Calculated properties

[DFT (r2SCAN)] ordered InAl₀.₅Ga₀.₅O₃ in Cm: CBM effective mass = 0.28 m₀